DFT results

PBEsol predicts that a (010) slab of ordered Ba0.5Sr0.5ZnOS [Amm2, no. 38] (5.8 Å film) has a mean distance to the nearest neighbour of 2.180 Å, a distance between the film's outermost nuclei of 4.369 Å and a shortest distance between two atoms of 1.827 Å. PBE predicts that a (001) slab of Co3Ni2Si10 (cobalt nickel silicide) [C2/m, no. 12] (8.1 Å film) has a mean distance to the nearest neighbour of 2.301 Å, a distance between the film's outermost nuclei of 7.170 Å and a shortest distance between two atoms of 2.270 Å. PBE gives a (10-10) slab of Ir-Cu-Co-Al compound Ir3CuCo2Al6 [P-3m1, no. 164] (7.3 Å film) a mean distance to the nearest neighbour of 2.477 Å, a distance between the film's outermost nuclei of 6.437 Å and a shortest distance between two atoms of 2.395 Å. PBEsol predicts that a (110) slab of L10 NiFe (8.7 Å film) has a mean distance to the nearest neighbour of 2.439 Å, a distance between the film's outermost nuclei of 6.966 Å and a shortest distance between two atoms of 2.422 Å. PBEsol predicts that a (100) slab of ordered In0.8Al0.2P0.8Sb0.2 [I-4, no. 82] (4.7 Å film) has a mean distance to the nearest neighbour of 2.491 Å, a distance between the film's outermost nuclei of 4.202 Å and a shortest distance between two atoms of 2.177 Å. PBEsol gives a (010) slab of Mn-Fe-Co compound Mn2Fe2Co [Cm, no. 8] (3.6 Å film) (remark: doubtful) a mean distance to the nearest neighbour of 2.353 Å, a distance between the film's outermost nuclei of 2.769 Å and a shortest distance between two atoms of 2.291 Å. PBEsol predicts that a (110) slab of ordered Ba0.1Sr0.1Ca0.8 [P4/m, no. 83] (12.4 Å film) has a mean distance to the nearest neighbour of 3.825 Å, a distance between the film's outermost nuclei of 11.03 Å and a shortest distance between two atoms of 3.790 Å. PBE gives the (010) surface of PtPd5Si3 [Amm2] (16.8 Å film) a mean distance to the nearest neighbour of 2.442 Å, a distance between the film's outermost nuclei of 15.31 Å and a shortest distance between two atoms of 2.355 Å. r2SCAN predicts that a (11-20) slab of ordered Mg0.5Cd0.5Te [R3m, no. 160] (4.6 Å film) has a mean distance to the nearest neighbour of 2.737 Å, a distance between the film's outermost nuclei of 2.834 Å and a shortest distance between two atoms of 2.718 Å. PBEsol gives a (100)-oriented film of Ni-Ag compound Ni2Ag3 (about 8 Å thick, with Mg for the outermost Ag) a mean distance to the nearest neighbour of 2.560 Å, a height between the outermost atoms of 6.178 Å and a distance from a replaced site to the nearest atom of the rest of the film of 2.497 Å. PBE gives a (001) slab of NaTmO2 (sodium thulium oxide) [I4_1/amd, no. 141] (7.7 Å film) a mean distance to the nearest neighbour of 2.241 Å, a distance between the film's outermost nuclei of 5.587 Å and a shortest distance between two atoms of 2.149 Å. PBE predicts that a (10-11) slab of trigonal Te [P3_121, no. 152] (18.9 Å film) has a mean distance to the nearest neighbour of 2.866 Å, a distance between the film's outermost nuclei of 16.52 Å and a shortest distance between two atoms of 2.796 Å. r2SCAN+D3(BJ) predicts that a 2D sheet of ordered GaSe0.25S0.75 [Cm, no. 8] (1 layer) has a mean distance to the nearest neighbour of 2.347 Å, a height between the outermost atoms of 4.703 Å, a lattice constant a of 3.630 Å and a lattice constant b of 6.280 Å. LDA predicts that a (11-20)-oriented film of Tl-Pb compound TlPb (about 10 Å thick ({110} on the underlying cubic axes), with Sn for the outermost Pb) has a mean distance to the nearest neighbour of 3.220 Å, a height between the outermost atoms of 8.342 Å and a distance from a replaced site to the nearest atom of the rest of the film of 3.137 Å. PBEsol gives a (110) slab of Y-Pt-Cd compound YPtCd [I4mm, no. 107] (10.3 Å film) a mean distance to the nearest neighbour of 2.838 Å, a distance between the film's outermost nuclei of 7.861 Å and a shortest distance between two atoms of 2.777 Å. PBE predicts that a (010) slab of ordered Ga0.4Al0.6Sb [Cm, no. 8] (6.6 Å film) has a mean distance to the nearest neighbour of 2.689 Å, a distance between the film's outermost nuclei of 4.934 Å and a shortest distance between two atoms of 2.676 Å.